First-principles data

formula & space group & system & theory & remark & result & measured \\
\hline
ZnAl$_{2}$GeN$_{4}$ & P-42m & - & DFT (r2SCAN) & - & total magnetic moment per atom 0.0 μB/atom & - \\
NaMgGeTe$_{3}$ & P-31m & - & DFT (r2SCAN) & - & total magnetic moment per atom 0.0 μB/atom & - \\
RbSnF$_{3}$ & Pnma & - & DFT (r2SCAN) & - & total magnetic moment per atom 0.0 μB/atom & - \\
SiB & P6$_{3}$/mmc & - & DFT (r2SCAN) & - & cell volume per atom 10 Å³/atom & - \\
Zn$_{2}$GeAs$_{2}$I$_{2}$ & P-4m2 & temperature: 600, bands: hse06, carriers: electrons, doping: 19 & strained cells' stresses (r2SCAN+rVV10) & - & longitudinal elastic modulus (AMSET input) 53 GPa & - \\
stannite Cu2CdSiTe4 & I-42m & - & DFT (r2SCAN) & - & formation energy from the elements -0.2 eV per atom & - \\
chalcopyrite GaAlAs$_{2}$ & I-42d & - & r2SCAN+rVV10 & - & total magnetic moment per atom 0.0 μB/atom & - \\
NH4LiSeO4 & Pna21 & - & DFT (r2SCAN) & - & elastic shear modulus 12 GPa; Young's modulus E 31 GPa & - \\
K$_{3}$LiTe & P-6m2 & - & DFT (r2SCAN) & - & B$_{0}$ 8 GPa & - \\
(213) TlAuS$_{2}$ surface & I-42d & - & r2SCAN+rVV10 & perhaps lowered by a distortion & E$_{surf}$ 0.2 J m-2 & - \\
BiGaO$_{3}$ & Pm & - & DFT (r2SCAN) & - & mass density 8.33 g cm⁻³; cohesive energy 4.40 eV per atom & - \\
Be$_{3}$Se$_{2}$S & Cmc2$_{1}$ & temperature: 300 & Boltzmann equation in the hybrid HSE06 & - & average κ$_{L}$ at 300 K (HSE06, BTE) 48.46 W m⁻¹ K⁻¹; κ$_{L}$ along the lowest-κ direction at 300 K (HSE06, BTE) 46.34 W m⁻¹ K⁻¹; ratio of maximum to minimum directional lattice thermal conductivity at 300 K from the Boltzmann transport equation with HSE06 1.09; HSE06-BTE average phonon linewidth normalized by frequency at 300 K 0.26 %; wave-like tunneling fraction of κ$_{L}$ at 300 K from the Boltzmann transport equation with HSE06 0.17 % & - \\
GeTe$_{2}$O$_{8}$ & Cc & - & r2SCAN+rVV10 & - & B$_{0}$ 105 GPa & - \\
Au$_{3}$InO$_{6}$ & C2/m & - & r2SCAN's bands fitted to HSE06's (with spin-orbit coupling) & - & HSE06+SOC band gap of the bands used 2.23 eV & - \\
(100) MoTc$_{4}$Si$_{3}$ surface & Cmcm & - & DFT (r2SCAN) & - & E$_{surf}$ 2.4 J m-2 & - \\
Ca$_{4}$MgIr & F-43m & - & r2SCAN, from the optical spectrum & - & Drude plasma frequency 2.09 eV & - \\
Sc$_{4}$SiPS$_{2}$ & I4/mmm & - & DFT (PBEsol) & - & computed band-gap energy 0.0 eV & - \\
Y4InN3 & P63/mmc & - & DFT (r2SCAN) & - & total magnetic moment per atom 0.0 μB/atom & - \\
ZnAl2B6 & P6/mmm & - & r2SCAN+rVV10 & - & cell volume per atom 9 Å³/atom & - \\
SrErS2 & R-3m & (10-14) surface & DFT (r2SCAN) & - & work function 1.8 eV & - \\
K$_{2}$Ba$_{2}$FeNb$_{3}$O$_{12}$ & R3m & - & r2SCAN+U & - & total magnetic moment per atom 0.0 μB/atom & - \\
LiNbO2 & P63/mmc & - & Meep, on r2SCAN with the gap of HSE06 & - & extinction ratio of the wire-grid polariser at a wavelength of 365 nm 13.3 dB; WGP transmittance at 365 nm 77 % & - \\
Nb$_{4}$MoBe$_{2}$Si & I4/mcm & - & DFT (r2SCAN) & - & elastic shear modulus 112 GPa; Young's modulus E 283 GPa & - \\
Fe$_{4}$CoRh & P3m1 & - & G0W0@PBEsol & - & inelastic lifetime τ of 2 eV electrons from PBEsol-based G0W0 3.4 fs; electron inelastic mean free path at 2 eV (G0W0 on top of PBEsol) 1.2 nm; electron inelastic mean free path at 5 eV (G0W0 on top of PBEsol) 1.1 nm; hole lifetime at 2 eV (G0W0 on PBEsol) 4.7 fs; hole inelastic mean free path at 2 eV (G0W0 on top of PBEsol) 0.7 nm; PBEsol-based G₀W₀ electron inelastic mean free path ratio (majority over minority spin) at 2 eV 25.5 & - \\
CuPd$_{3}$O$_{4}$ & Pmna & temperature: 300 & Boltzmann equation in r2SCAN+U & - & r2SCAN+U BTE mode-averaged phonon linewidth normalized by frequency at 300 K 0.43 %; wave-like tunneling fraction of the lattice thermal conductivity at 300 K from the Boltzmann transport equation with r2SCAN+U 0.60 % & - \\
GeIrS & P2$_{1}$/c & - & r2SCAN+rVV10 & - & total magnetic moment per atom 0.0 μB/atom & - \\
Y3InO & Pm-3m & - & DFT (r2SCAN) & - & mass density 6.08 g cm⁻³; E$_{compound}$ − E$_{competing}$ phases 15 meV per atom; cohesive energy 5.09 eV per atom; N(E$_{F}$) 0.58 per eV per atom & - \\
RbAgCu2Cl4 & I222 & - & HSEsol & - & ε$_{∞}$ 3.03; wavenumber of the lowest optical phonon at the Γ point 37 cm⁻¹; maximum phonon frequency ω$_{max}$ at Γ (with NAC) 394 cm⁻¹ & - \\
Nb$_{7}$Bi & Pm-3 & - & DFT (r2SCAN) & - & mass density 9.46 g cm⁻³; E$_{compound}$ − E$_{competing}$ phases -3 meV per atom; cohesive energy 5.94 eV per atom; N(E$_{F}$) 0.50 per eV per atom & - \\
PdO2 & Pbcn & - & r2SCAN+rVV10 & - & mass density 7.12 g cm⁻³; E$_{compound}$ − E$_{competing}$ phases 25 meV per atom; cohesive energy 3.86 eV per atom & PdO2 (rutile, P42/mnm): density = 7.44 g/cm³ (powder, pycnometric) \\
SrMnSn & P4/nmm & - & DFT (r2SCAN) & - & elastic shear modulus 30 GPa; Young's modulus E 73 GPa & - \\
Ba$_{2}$La$_{2}$Ga$_{9}$Al$_{3}$Th$_{2}$N$_{18}$ & P1 & - & DFT (PBEsol) & - & computed band-gap energy 1.7 eV & - \\